Simulation summary

| Crystal | Symmetry | Case | Functional | Remark | Result | experimental value |
|---|---|---|---|---|---|---|
| (100) SnCrO4 surface | Cmmm, orthorhombic | 13.0 Å thick film | PBEsol | - | average nearest-neighbor distance 1.900 Å; height difference between the highest and lowest nuclei in the film 12.66 Å; shortest nearest-neighbor distance 1.790 Å | - |
| Pb4S2SeTe | P2/m, monoclinic | - | MACE-MPA-0 (machine-learned potential) | - | compression modulus 43 GPa | - |
| (010) NbTaP2 surface | Imm2, orthorhombic | 8.3 Å thick film | PBEsol | - | E_vac − E_F 4.79 eV | - |
| Bi4Se3S2Te | Cm, monoclinic | - | HSE06 | - | computed bandgap 0.67 eV | - |
| MgCd2ZnS4 | Pm | Cl substituting for S (next to 1 Cd, 2 Mg and 1 Zn), under -1.2% of biaxial strain in the (001) plane ({10-10} on the underlying hexagonal axes), 25% Cl | PBEsol | - | a 6.467 Å; cell parameter along the b axis 3.950 Å; length of lattice vector c 8.057 Å; average distance from the dopant site to its 4 nearest neighbors 2.851 Å; ΔV/V (per-atom volumes) 14.27 % | - |
| AlGa3O6 | Cm, monoclinic | lead substituting for gallium (site 2 of 3), substituted fraction x = 1/9 | r²SCAN | doubtful | total spin magnetic moment of the cell 0.926 μ_B | - |
| Al9Fe2Ba | P6/mmm, hexagonal | neutral aluminum self-interstitial, cell size N_atoms = 24 | LDA | - | DOS within ~0.4 eV of E_F 0.459 states/eV per atom | - |
| Pb2Bi2Te5 | Cm | (010) surface, 12.7 Å film | PBEsol | - | valence band maximum below the vacuum level 4.82 eV | - |
| (100) GaFe2As surface | P2_1, monoclinic | 13.6 Å thick film | LDA | doubtful | DOS within ~0.2 eV of E_F 1.394 states/eV per atom | - |
| (11-20) CdSnSeTe surface | R3m, rhombohedral | 6.5 Å thick film | PBE | - | conduction band minimum below the vacuum level 3.55 eV | - |
| (110) lithium metasilicate surface | Cmc2_1, orthorhombic | 14.0 Å thick film | r²SCAN | - | valence band maximum below the vacuum level 6.02 eV | - |
| (110) chromium tetraboride surface | Immm, orthorhombic | 4.8 Å thick film | BLYP | doubtful | E_vac − E_F 4.84 eV | - |
| (001) magnesium acetylide surface | I4/mmm, tetragonal | 11.3 Å thick film | PBE | - | computed bandgap 2.41 eV | - |
| (001) calcium magnesium silicide surface | Pnma, orthorhombic | 8.2 Å thick film | PBEsol | - | surface energy γ 0.93 J m-2 | - |
| SnSi5 | Cm | - | PBE | - | theoretical density 3.174 g/cm3; average nearest-neighbor distance 2.401 Å; mean separation ⟨d⟩ between tin and its 4 closest neighbors 2.594 Å | - |
| AlAgLi2 | F-43m, cubic | - | PBEsol | - | DOS within ~0.4 eV of E_F 0.326 states/eV per atom | - |
| Pd3NiGeSi3 | Pm, monoclinic | - | r²SCAN | doubtful: it includes the strain energy of another functional's geometry | ΔE_mix vs. Pm Ni4GeSi3 and Pm Pd4GeSi3 21.03 meV atom⁻¹ | - |
| In2GaAlAs4 | Cm | (010) surface, 4.2 Å film | PBEsol | - | average nearest-neighbor distance 2.454 Å; height difference between the highest and lowest nuclei in the film 2.882 Å; shortest nearest-neighbor distance 2.392 Å | - |
| (11-20) TiClF surface | P6_3/mmc, hexagonal | 6.1 Å thick film | r²SCAN | doubtful | conduction band minimum below the vacuum level 3.94 eV | - |
| GaBAs2 | R3m, rhombohedral | tin substituting for gallium, substituted fraction x = 1/7 | PBEsol | - | a 3.706 Å; length of lattice vector c 18.66 Å; average distance from the dopant site to its 4 nearest neighbors 2.535 Å; ΔV/V (per-atom volumes) 1.791 % | - |
| rock-salt barium sulfide | Fm-3m, cubic | neutral barium self-interstitial, S-rich environment, 32 atoms per supercell | SevenNet-0+D3(BJ) (machine-learned potential) | - | formation energy 6.55 eV | - |
| Sn2CGe | R3m | - | PET-OMat-S (machine-learned potential) | - | compression modulus 62 GPa | - |
| beta-tin nitride | - | - | PBE+D3 | - | computed bandgap 0.00 eV | Sn3N4 (γ, spinel, Fd-3m): band gap = 1.55 eV |
| AlKGeO4 | P6_3, hexagonal | - | MACE-MPA-0 (machine-learned potential) | - | E_f -2.43 eV/atom | - |
| 2H graphite (carbon) | - | neutral vacancy (site 1 of 2), cell size N_atoms = 48 | TPSS | doubtful: the moment doesn't fit the electron count, so bands are partly filled on this k-mesh | total spin magnetic moment of the cell 0.514 μ_B; largest on-site spin moment 0.091 μ_B | - |
| SnSi6Ge7 | Cm, monoclinic | neutral vacant germanium site (site 7 of 7), relative to the pure elements, supercell of 42 atoms | PBEsol | doubtful: it includes the strain energy of another functional's geometry | formation energy 2.80 eV | - |
| zinc selenide | - | (10-10) surface slab, thickness ≈ 10 Å | PBEsol | - | valence band maximum below the vacuum level 5.65 eV | - |
| fluorite-type SrCl2 | Fm-3m | - | PBEsol | - | E_f -2.58 eV/atom | formation enthalpy = -828.4 kJ/mol (298 K) |
| (010) SnGeO4 surface | Cmmm, orthorhombic | 13.1 Å thick film | PBEsol | - | average nearest-neighbor distance 1.932 Å; height difference between the highest and lowest nuclei in the film 12.46 Å; shortest nearest-neighbor distance 1.849 Å | - |
| Nb2Ti2CN3 | I4/mmm, tetragonal | - | PET-OMAD-S (machine-learned potential) | - | volume per atom 10.1 A^3/atom | - |
| ZrHfN2I2 | R3m, rhombohedral | - | optB88-vdW | - | hole effective mass (harmonic mean over directions) 0.638 m_0 | - |
| AlCoPt | I4mm, tetragonal | - | PBE | - | DOS within ~0.2 eV of E_F 1.130 states/eV per atom; average v_F 2.448 10⁵ m/s; DOS spin polarization near E_F -58.19 %; largest on-site spin moment 0.976 μ_B | - |